{"compound": "FeSi-type RuSi", "space_group": "P213", "method": "AM05", "lowest optical phonon at the zone centre (negative if imaginary) [cm⁻¹]": 166.8}
{"compound": "rutile-type tungsten(IV) oxide", "method": "r2SCAN meta-GGA", "lowest optical phonon at the zone centre (negative if imaginary) [cm⁻¹]": 130.3}
{"compound": "rutile titanium(IV) oxide", "method": "r2SCAN meta-GGA", "lowest optical phonon at the zone centre (negative if imaginary) [cm⁻¹]": 110.2}
{"compound": "Pd₇Ti₄Ge₆", "space_group": "Im-3m", "method": "PET-OMat-S (machine-learned potential)", "lowest optical phonon at the zone centre (negative if imaginary) [cm⁻¹]": -75.17}
{"compound": "CuPt-ordered In₀.₅Ga₀.₅Sb", "space_group": "R3m", "system": "under uniaxial strain of -1% in the [11-20] direction", "method": "PET-OMat-S (machine-learned potential)", "lowest optical phonon at the zone centre (negative if imaginary) [cm⁻¹]": 30.81}
{"compound": "titanium orthosilicate", "space_group": "Cmmm", "system": "(010) biaxial strain, ε_∥ = +1.6%, ε_⊥ = 0", "method": "rigid-ion Morse (force field)", "lowest optical phonon at the zone centre (negative if imaginary) [cm⁻¹]": -129.2}
{"compound": "HfTi₂C₃", "space_group": "I4/mmm", "method": "MACE-MPA-0 (machine-learned potential)", "lowest optical phonon at the zone centre (negative if imaginary) [cm⁻¹]": 172.3}
{"compound": "cubic LaAlO3", "space_group": "Pm-3m", "system": "+2.25% shear strain between [001] and [110]", "method": "DFT (PBEsol)", "lowest optical phonon at the zone centre (negative if imaginary) [cm⁻¹]": 138.2}
{"compound": "AlFeO₃", "space_group": "R32", "system": "external pressure of 2 GPa", "method": "DFT (PBEsol)", "lowest optical phonon at the zone centre (negative if imaginary) [cm⁻¹]": 212.7}
{"compound": "Heusler SnFe₂Ti", "space_group": "Fm-3m", "method": "DFT (PBEsol)", "lowest optical phonon at the zone centre (negative if imaginary) [cm⁻¹]": 236.1}
{"compound": "SnGeSi₄", "space_group": "P3m1", "system": "under uniaxial strain of +0.75% in the [1-100] direction", "method": "GFN1-xTB (tight binding)", "lowest optical phonon at the zone centre (negative if imaginary) [cm⁻¹]": 42.27}
{"compound": "AgZnNiPd", "space_group": "Cm", "method": "SevenNet-l3i5 (machine-learned potential)", "lowest optical phonon at the zone centre (negative if imaginary) [cm⁻¹]": 85.38}
{"compound": "Li2CdSnS4", "space_group": "Pmn21", "system": "+3.6% biaxial strain in the (001) plane, other dimensions held", "method": "DFT (PBEsol)", "lowest optical phonon at the zone centre (negative if imaginary) [cm⁻¹]": 44.86, "mean electronic relative permittivity": 5.018, "long-wavelength refractive index (mean over directions)": 2.240}
{"compound": "wurtzite GaN", "space_group": "P63mc", "system": "+3.6% biaxial strain in the (0001) plane, other dimensions held", "method": "Stillinger-Weber (force field)", "lowest optical phonon at the zone centre (negative if imaginary) [cm⁻¹]": 170.2}
{"compound": "ordered Ge₀.₁₂₅Si₀.₈₇₅", "space_group": "Cmm2", "system": "external pressure of 3 GPa", "method": "Tersoff (force field)", "lowest optical phonon at the zone centre (negative if imaginary) [cm⁻¹]": 127.7}
{"compound": "NaIO₂F₂", "space_group": "Cmcm", "system": "(010) biaxial strain, ε_∥ = +2.4%, ε_⊥ = 0", "method": "DFT (PBEsol)", "lowest optical phonon at the zone centre (negative if imaginary) [cm⁻¹]": 54.39, "mean electronic relative permittivity": 2.692, "long-wavelength refractive index (mean over directions)": 1.641}